Computed values

DFT (PBEsol) run on Ti-W-Al compound Ti2WAl9 in No. 69 finished: D(E) averaged from about 0.4 eV below to about 0.4 eV above EF = 0.299 states/eV per atom, Voigt–Reuss–Hill shear modulus = 103.0 GPa, E_VRH = 243.2 GPa, Poisson's ratio from the Hill-averaged bulk and shear moduli = 0.181, vL (polycrystal) = 7.457 km s⁻¹, transverse sound velocity vt of the polycrystalline aggregate = 4.654 km s⁻¹
LDA (VWN) run on SrCaNi2Ag2Si4 in C222 finished: D(E) averaged from about 0.4 eV below to about 0.4 eV above EF = 0.542 states/eV per atom
DFT (r2SCAN) run on Mn4Zn3GaPb4 in Amm2 (remark: not the ground state) finished: D(E) averaged from about 0.4 eV below to about 0.4 eV above EF = 0.485 states/eV per atom, spin polarization around the Fermi energy = -30.19 %, maximum local spin moment = 3.884 μB
DFT (PBEsol) run on Ti-Co-Al-Ga compound Ti4Co2AlGa5 in No. 107 finished: D(E) averaged from about 0.4 eV below to about 0.4 eV above EF = 0.729 states/eV per atom, spin polarization around the Fermi energy = -3.37 %, Voigt–Reuss–Hill shear modulus = 78.91 GPa, E_VRH = 200.0 GPa, maximum zone-centre vibrational frequency of the computational cell = 339.1 cm^-1, maximum local spin moment = 0.339 μB
DFT (r2SCAN) run on Li-Mg-Hf-Ir compound LiMg2Hf3Ir6 in No. 71 finished: D(E) averaged from about 0.4 eV below to about 0.4 eV above EF = 0.281 states/eV per atom
HISS run on tantalum palladium ruthenium silicide Ta2PdRu5Si4 in No. 139 finished: D(E) averaged from about 0.4 eV below to about 0.4 eV above EF = 0.292 states/eV per atom
DFT (LDA) run on Sn5GeSi3C3 in No. 8 finished: D(E) averaged from about 0.4 eV below to about 0.4 eV above EF = 0.097 states/eV per atom
DFT (PBEsol) run on Mg3Y6Cu2Ni in Cmmm, -0.5% biaxial strain in the (010) plane finished: D(E) averaged from about 0.4 eV below to about 0.4 eV above EF = 0.847 states/eV per atom, strain energy = 0.324 meV per atom, mean in-plane stress σ∥ (positive = tensile) = -0.402 GPa
DFT (r2SCAN) run on scandium ruthenium cobalt carbide ScRuCo2C in No. 123 finished: D(E) averaged from about 0.4 eV below to about 0.4 eV above EF = 0.404 states/eV per atom, spin polarization around the Fermi energy = -15.20 %, maximum local spin moment = 1.014 μB
AM05 run on Sr2Pd2SbAs in No. 12 (remark: doubtful) finished: D(E) averaged from about 0.4 eV below to about 0.4 eV above EF = 0.636 states/eV per atom
DFT (LDA) run on SbN2SeS in C2/m finished: D(E) averaged from about 0.4 eV below to about 0.4 eV above EF = 0.317 states/eV per atom, Voigt–Reuss–Hill shear modulus = 8.36 GPa, E_VRH = 21.82 GPa, maximum zone-centre vibrational frequency of the computational cell = 2362 cm^-1, mixing energy relative to SbN2Se2 and SbN2S2 in the C2/m structure = 0.488 meV per atom, Poisson's ratio from the Hill-averaged bulk and shear moduli = 0.306
DFT (PBEsol) run on HfTi4ZrN6 in P4/mmm finished: D(E) averaged from about 0.4 eV below to about 0.4 eV above EF = 0.379 states/eV per atom, Voigt–Reuss–Hill shear modulus = 181.4 GPa, E_VRH = 447.2 GPa, elastic constant C11 = 526.3 GPa, elastic constant C12 = 212.9 GPa, elastic constant C13 = 111.9 GPa
optPBE-vdW run on yttrium carbide YC2 in No. 69 finished: D(E) averaged from about 0.4 eV below to about 0.4 eV above EF = 0.273 states/eV per atom
r2SCAN+SOC run on NiPtPd8Bi2 in C2/m finished: D(E) averaged from about 0.4 eV below to about 0.4 eV above EF = 0.832 states/eV per atom
optB88-vdW run on Nb4VCrC2N4 in No. 8, -3% biaxial strain parallel to (100) finished: D(E) averaged from about 0.4 eV below to about 0.4 eV above EF = 0.362 states/eV per atom
r2SCAN+rVV10 run on Ta-Ni-Al-Ga compound Ta2Ni4Al3Ga3 in No. 139 finished: D(E) averaged from about 0.4 eV below to about 0.4 eV above EF = 0.399 states/eV per atom
DFT (r2SCAN) run on WF5 in C2/c, +1.2% biaxial strain in the (001) plane finished: D(E) averaged from about 0.4 eV below to about 0.4 eV above EF = 0.546 states/eV per atom
OFR2 run on AuSn in P2/m finished: D(E) averaged from about 0.4 eV below to about 0.4 eV above EF = 0.404 states/eV per atom
hybrid DFT (HSE06) run on Cd-Nd compound Cd3Nd in No. 225 (remark: not the ground state; doubtful: the run may have ended in a false, metastable or unconverged electronic or spin state) finished: D(E) averaged from about 0.4 eV below to about 0.4 eV above EF = 1.143 states/eV per atom, spin polarization around the Fermi energy = 64.88 %, maximum local spin moment = 3.696 μB
DFT (PBEsol) run on Zr5TiN6 in P-3m1 finished: D(E) averaged from about 0.4 eV below to about 0.4 eV above EF = 0.349 states/eV per atom, Voigt–Reuss–Hill shear modulus = 166.4 GPa, E_VRH = 414.5 GPa, elastic constant C11 = 475.2 GPa, elastic constant C12 = 149.8 GPa, elastic constant C13 = 185.8 GPa
BLYP run on Ni-Al compound NiAl2 in No. 225 (remark: doubtful) finished: D(E) averaged from about 0.4 eV below to about 0.4 eV above EF = 0.414 states/eV per atom
MS2 run on InGaAl4N4P2 in No. 8 finished: D(E) averaged from about 0.4 eV below to about 0.4 eV above EF = 0.062 states/eV per atom
rVV10 run on nickel iron sulfide NiFeS2 in No. 115 finished: D(E) averaged from about 0.4 eV below to about 0.4 eV above EF = 0.752 states/eV per atom, Voigt–Reuss–Hill shear modulus = 23.11 GPa, E_VRH = 58.09 GPa, maximum zone-centre vibrational frequency of the computational cell = 337.8 cm^-1, maximum local spin moment = 2.027 μB, Poisson's ratio from the Hill-averaged bulk and shear moduli = 0.257
rVV10 run on Sn4Te4SSe3 in No. 8 finished: D(E) averaged from about 0.4 eV below to about 0.4 eV above EF = 0.552 states/eV per atom, mixing energy relative to Sn4S5Se3 and Sn4Te5Se3 in the P3m1 structure = 14.58 meV per atom
DFT (PBEsol) run on barium cobalt nickel germanide Ba6Co2NiGe3 in No. 8 finished: D(E) averaged from about 0.4 eV below to about 0.4 eV above EF = 1.004 states/eV per atom, spin polarization around the Fermi energy = -10.78 %, maximum zone-centre vibrational frequency of the computational cell = 213.9 cm^-1, maximum local spin moment = 0.648 μB, mixing energy relative to Ba2NiGe and Ba2CoGe in the R3m structure = 0.463 meV per atom
hybrid DFT (HSE06) run on Re-Sn compound ReSn4 in No. 69, at the lattice parameters of MnSn4 finished: D(E) averaged from about 0.4 eV below to about 0.4 eV above EF = 0.262 states/eV per atom, maximum zone-centre vibrational frequency of the computational cell = 182.5 cm^-1
HSE06+D3(BJ) run on Zr3TiSe2Te6 in No. 10, +2% biaxial strain parallel to (001) finished: D(E) averaged from about 0.4 eV below to about 0.4 eV above EF = 0.208 states/eV per atom, strain energy = 5.797 meV per atom, mean in-plane stress σ∥ (positive = tensile) = 1.715 GPa
DFT (PBEsol) run on TiIrGe in F-43m finished: D(E) averaged from about 0.4 eV below to about 0.4 eV above EF = 1.106 states/eV per atom
PBEsol+SOC run on Sc-Mn-Au compound ScMnAu4 in No. 123 finished: D(E) averaged from about 0.4 eV below to about 0.4 eV above EF = 0.371 states/eV per atom, maximum local spin moment = 3.875 μB, largest orbital moment magnitude on any atom = 0.014 μB
DFT (LDA) run on strontium ruthenium gallium arsenide SrRu2GaAs in No. 107 finished: D(E) averaged from about 0.4 eV below to about 0.4 eV above EF = 0.510 states/eV per atom
DFT (r2SCAN) run on Co-Al compound CoAl in No. 166 finished: D(E) averaged from about 0.4 eV below to about 0.4 eV above EF = 0.452 states/eV per atom, Voigt–Reuss–Hill shear modulus = 140.7 GPa, E_VRH = 341.8 GPa, elastic constant C11 = 399.9 GPa, elastic constant C12 = 107.5 GPa, elastic constant C13 = 90.58 GPa [experimental value: CoAl (B2, Pm-3m): Young's modulus 294 GPa]
hybrid DFT (HSE06) run on L10 MnPd in P4/mmm, +1% uniaxial strain along [001] finished: D(E) averaged from about 0.4 eV below to about 0.4 eV above EF = 0.240 states/eV per atom, maximum zone-centre vibrational frequency of the computational cell = 209.4 cm^-1, maximum local spin moment = 4.519 μB, strain energy = 0.540 meV per atom, σ (uniaxial, tension positive) = 0.940 GPa [experimental value: unstrained MnPd (CuAuI type, P4/mmm): ordered moment 4.4 μB (for Mn, 298 K, neutron diffraction)]